First-principles data

| Crystal | Space group | Case | Theory | Result |
|---|---|---|---|---|
| ordered YIn1.5Ga1.5N4 | P3m1 | - | DSH | calculated min. direct gap 1.809 eV |
| SnSi4C | Cm | - | PET-OMAD-S (machine-learned potential) | atomic volume 18.3 Å3/atom |
| MnFe2Al3 | P4/mmm | - | PBEsol+DMFT | largest paramagnetic-state d-shell local moment at long times 2.136 μB; maximum short-time (τ = 0) d-shell moment 2.665 μB |
| Zr2PtAl3 | Cmmm | - | PBEsol | bulk modulus 131 GPa |
| ZrMo3CN3 | Amm2 | - | TM | DOS within ~0.2 eV of EF 0.505 states/eV per atom |
| ordered BaRh2GeAs0.5P0.5 | Amm2 | - | r²SCAN | atomic volume 21.3 Å3/atom |
| Sn2Si3Ge3 | Pm | +2% uniaxial strain along [001], other dimensions held | PBEsol | calculated Eg 0.00 eV |
| RbCrF6 | R-3 | -3.6% (0001) biaxial strain | PBEsol | lowest zone-center optical phonon frequency (negative if imaginary) 58.52 cm^-1 |
| Co2PdPt5 | I4/mmm | -1.2% [001] uniaxial strain | PBEsol | lowest zone-center optical phonon frequency (negative if imaginary) 62.80 cm^-1 |
| YNi4Al | Cmmm | - | r²SCAN | atomic volume 13.8 Å3/atom |
| V2SiMoC4 | P3m1 | - | PBEsol+DMFT | largest paramagnetic-state d-shell local moment at long times 0.193 μB; maximum short-time (τ = 0) d-shell moment 1.742 μB; ratio of the quasiparticle effective mass to the band mass 1.195 |
| Pt2Au3 | R-3m | -1% biaxial strain in the (0001) plane | PBEsol | DOS within ~0.2 eV of EF 0.439 states/eV per atom; total energy per atom referenced to zero strain 3.315 meV atom⁻¹; average in-plane stress (tensile positive) -3.433 GPa |